compound & space group & system & functional & remark & result \\
\hline
α-cristobalite SiO2(101) with 4.9 Q³ silanols/nm² & - & C atom (in C12H14Y; bonded to 3 C and Y; one of 2 alike) of the adsorbed product of the step O-H* + Y(MeCp)3 → O-Y(MeCp)2* + MeCpH, at a coverage of 0.61/nm² & r²SCAN on r²SCAN+rVV10 geometries & the product may have lower forms & Bader charge of C (ground state) -0.11 e; Bader charge of C (with the core hole, counting its charge) -1.25 e; adsorbate's gain of Bader electrons with the core hole (which overstates the charge transfer) 0.08 \\
an O vacancy near the interface of HfO2 on Si(001) & - & 2.7 Å into the amorphous HfO2 from interface 1, the upper (001) face of Si against HfO2 & TASK & one site in one model; one charge is only metastable; a nearby site is lower; a lower state of another sort isn't counted; a lower structure may be missing; the same calculation in HSE06 missed its lab check & transition level above valence band of Si (+2/+1) 1.59 eV; transition level above valence band of Si (+2/0) 1.44 eV \\
an extra O atom in amorphous TiB2 & - & mean over cells, most stable site half filled in equilibrium with ideal triplet O2 gas & RPBE on rescaled r²SCAN geometries & not checked against measurements; the glass itself settled at a site, which makes this unsure; a most stable site has a host atom moved to another place, and a lower one may have been missed; a learned potential made the glass & log10 of the gas pressure in bar (25 °C) -96.7; log10 of the gas pressure in bar (100 °C) -75.3; log10 of the gas pressure in bar (400 °C) -37.4 \\
AlN(0001) slab with a mixed top termination of 75% Al–OH and 25% Al–H2O & - & Cl atom (bonded to Si; accepting an H bond from O; one of 2 alike) of intact adsorbed SiCl4, at a coverage of 1.00/nm² & PBEsol ΔSCF on r²SCAN+rVV10 geometries & not checked against measurements; the slab has an unscreened polarization field; the surface is metastable, as it has a lower form; partly dissociated, with a bond stretched by over 18%; a bond of the surface opens & core-level Cl 2p3/2 binding-energy shift (relative to Cl bonded to Si in gaseous SiCl4) -2.50 eV \\
cubic Mo & Im-3m & substitutional Ti-Cl pair (both on Mo sites), 108-site supercell, pair separation 4.15 Å, lattice-site separation 4.46 Å, 2 common host neighbors & r2SCAN & - & change in the relaxation volume on pairing 0.1 Å³; largest displacement of a host atom 0.08 Å; Bader charge of Ti 1.22 e; shortest Ti-Mo distance 2.74 Å; displacement of Ti off the lattice site 0.01 Å; Bader charge of Cl -0.79 e \\
amorphous HfO2 film on amorphous InGaZn4O7 & - & O atom (bonded to 1 H at 0.99 Å, 1 Zn at 2.05 Å and 1 In at 2.15 Å; bonded to the added H; 3.4 Å into the amorphous InGaZn4O7 from the interface) at an O vacancy with added NH (charge +6; 1.6 Å into the amorphous InGaZn4O7 from the interface) in a stack & HSE06 ΔSCF & atoms' shifts narrowly missed their lab check; one small model of the interface; includes a wider rearrangement of the stack; an unsure alignment; atoms move off their sites; the passivant doesn't stay bonded at the defect & core-level O 1s binding-energy shift (relative to the same atom without the defect) 1.27 eV \\
amorphous InGaZnO_x (In/Ga/Zn molar ratio 4/1/1) & - & Zn atom (bonded to 4 O at 1.86 to 2.06 Å), quenched structure 7, no defects & r2SCAN & such values missed their lab check; a learned potential made the glass & quadrupole coupling C_Q of ⁶⁷Zn -23.2 MHz; field-gradient asymmetry η 0.79 \\
cubic Pt-Al compound PtAl2 & Fm-3m & Rh(Pt) defect & optB86b-vdW on r²SCAN geometries & not checked against measurements & solution energy (against bulk Rh and bulk Pt) 0.71 eV \\
single phosphorus adatom supported on monolayer SnS2 in the 1T phase & - & - & transition-state theory on HSE06//r²SCAN+rVV10 with r²SCAN+rVV10's prefactor & the same calculation in r2SCAN+rVV10 missed its lab check on barriers & rate per path of hopping in the easiest direction (25 °C) 8.7e+07 s⁻¹; rate per path of hopping in the easiest direction (100 °C) 9.1e+08 s⁻¹; rate per path of hopping in the easiest direction (250 °C) 1.3e+10 s⁻¹; rate per path of hopping in the easiest direction (400 °C) 5.9e+10 s⁻¹ \\
amorphous InGaZnO_x (In/Ga/Zn molar ratio 1/4/1) & - & O atom (bonded to 2 In and 2 Ga; 2.97 Å from the defect) at an O vacancy (charge +2; the missing O was bonded to 1 In, 2 Ga and 1 Zn; nearest metals In at 2.4 Å, Ga at 2.5 Å, Zn at 2.7 Å, Ga at 2.8 Å and Zn at 3.2 Å) & HSE06 on r²SCAN geometries & such values missed their lab check; a learned potential made the glass; includes a lasting rearrangement of the glass & quadrupole coupling C_Q of ¹⁷O 1.38 MHz \\
cubic Sc-Al compound ScAl & Pm-3m & vacancy-mediated Ge diffusion, occupying the Al lattice site, associated with a missing Al atom & optB86b-vdW on r²SCAN geometries & not checked against measurements; the whole cell distorts, so it may depend on the cell's size; an upper bound; activation energies built on it missed their lab check & migration barrier (in all three dimensions) 2.53 eV; top of the highest hop in which the guest moves (above the lowest guest-vacancy pair) 2.02 eV \\
amorphous In-Ga-O with In:Ga = 1:5 & - & O atom (neighbours Ga at 1.88 Å (which has 4 O), Ga at 1.91 Å (5 O), Ga at 2.07 Å (5 O)), quenched structure 3, no defects & r²SCAN ΔSCF & not checked against measurements; a learned potential made the glass & core-level O 1s binding-energy shift (relative to its element's mean in the defect-free film) -0.10 eV \\